First-principles data

r2SCAN gives Fe3Pt2Ni7 [P4/mmm] a density of states within about 0.4 eV of the Fermi level of 0.610 states/eV per atom, a spin polarisation near the Fermi level of -59.19 % and a largest spin moment on one atom of 3.346 μB.
r2SCAN predicts that the neutral point defect V_Te (4-fold site) in Sc4AsTe4 [C2/m] (27-atom supercell) has a density of states within about 0.4 eV of the Fermi level of 0.468 states/eV per atom.
r2SCAN gives a neutral Ti vacancy in Ti2TaAl9 [Fmmm] (36-atom cell) a density of states within about 0.4 eV of the Fermi level of 0.327 states/eV per atom.
PBEsol gives Zn substituting for Sn (site 2 of 3) in La4GaSn3 [Pmm2] (1 in 12) a density of states within about 0.4 eV of the Fermi level of 0.943 states/eV per atom.
r2SCAN gives Au7Al3 [P63mc] a density of states within about 0.4 eV of the Fermi level of 0.266 states/eV per atom.
PBEsol predicts that ZrMnZn3Cu [R3m] has a density of states within about 0.4 eV of the Fermi level of 0.614 states/eV per atom, a spin polarisation near the Fermi level of -82.33 %, a largest spin moment on one atom of 2.730 μB, a magnetocrystalline anisotropy (positive for an easy axis) of 0.002 meV/atom, a magnetocrystalline anisotropy per volume (positive for an easy axis) of 0.020 MJ/m³ and an orbital moment of the most magnetic element of 0.016 μB.
PBEsol predicts that the point defect Rh_Co (site 2 of 3) in La2Co5B4 [Fmmm] (substitution level 1/15) has a density of states within about 0.4 eV of the Fermi level of 0.469 states/eV per atom.
LDA gives HfZrTi2Te8 [C2/m] (remark: doubtful) a density of states within about 0.4 eV of the Fermi level of 0.447 states/eV per atom.
r2SCAN predicts that Ca substituting for Ta in Ta2AlC MAX phase [P63/mmc] (1 in 16) has a density of states within about 0.4 eV of the Fermi level of 0.282 states/eV per atom.
AM05 predicts that the point defect Ta_Ca in CaRh3Sn2 [P6mm] (substitution level 1/6) has a density of states within about 0.4 eV of the Fermi level of 0.503 states/eV per atom.
LDA gives the neutral point defect S_Hf (next to 4 S and 2 Se) in Hf2VS3Se3 [P1] (36-atom supercell) a density of states within about 0.4 eV of the Fermi level of 0.361 states/eV per atom, a spin polarisation near the Fermi level of 63.91 %, a net spin moment of the cell of 4.029 μB and a largest spin moment on one atom of 1.123 μB.
PBEsol gives the point defect N_S (site 2 of 3) in Cu3SbS4 [Pmn21] (substitution level 1/16) a density of states within about 0.4 eV of the Fermi level of 0.340 states/eV per atom.
r2SCAN predicts that a neutral S vacancy (site 4 of 4) in Sc5S7 [C2/m] (36-atom cell) has a density of states within about 0.4 eV of the Fermi level of 0.309 states/eV per atom.
LDA predicts that Y2Pt2Bi [P4/mbm] (remark: doubtful) has a density of states within about 0.4 eV of the Fermi level of 0.427 states/eV per atom.
r²SCAN+D3(BJ)+SOC gives Sr2Ca3Ir2 [P-1] a density of states within about 0.4 eV of the Fermi level of 0.480 states/eV per atom.
rVV10 predicts that ScPt9Sn2 [P4/mmm] has a density of states within about 0.4 eV of the Fermi level of 0.478 states/eV per atom.
r²SCAN+SOC gives the point defect Sn_Ge (site 1 of 5) in VMo3Ge5Si3 [Pm] (substitution level 1/10) a density of states within about 0.4 eV of the Fermi level of 0.268 states/eV per atom.
r2SCAN predicts that the neutral point defect B_i in YCuSi [Pmmm] (24-atom supercell) has a density of states within about 0.4 eV of the Fermi level of 0.438 states/eV per atom.
optPBE-vdW gives the point defect Li_Zn (site 2 of 2) in CaZn [P63/mmc] (substitution level 1/16) a density of states within about 0.4 eV of the Fermi level of 0.786 states/eV per atom.
r²SCAN+D4 predicts that In4NAs3 [Amm2] has a density of states within about 0.4 eV of the Fermi level of 0.148 states/eV per atom.
LDA predicts that PuPd5Al2 [C2/m] has a density of states within about 0.4 eV of the Fermi level of 1.249 states/eV per atom and a largest spin moment on one atom of 4.639 μB.
r2SCAN predicts that the point defect Mg_Ag in IrAgCu6 [P4/mmm] (substitution level 1/4) has a density of states within about 0.4 eV of the Fermi level of 0.520 states/eV per atom.
HSE06 predicts that the neutral point defect V_Mg in MgRhNiIn [F-43m] (32-atom supercell) has a density of states within about 0.4 eV of the Fermi level of 0.288 states/eV per atom.
MS1 gives the neutral point defect V_Pd (site 3 of 4) in Sc2HfPd9 [P4/mmm] (24-atom supercell) a density of states within about 0.4 eV of the Fermi level of 0.510 states/eV per atom.